formula  space group  system  functional  result
Mg2Cd3TeS4  Cmc21  -  r²SCAN  density 4.12 g/cm³; energy above competing phases 33 meV/atom; cohesive energy 3.15 eV/atom
beta-WB  -  (150) slab  r²SCAN  surface energy 2.8 J/m²
sigma-Ni2P2O7  P21/c  temperature: 300  HSE  share of the heat-carrying phonons' scattering that is by four-phonon collisions at 300 K by the Boltzmann equation in HSE06 17.0 %; free path beyond which half of the heat is carried at 300 K by the Boltzmann equation in HSE06 14.8 nm
TaGa2  Cmcm, No. 63  -  r²SCAN  width of the hyperbolic range of photon energy 0.00 eV; chroma C* 2; lightness L* 74; redness a* 1; yellowness b* -2; least plasma energy over polarisations 3.70 eV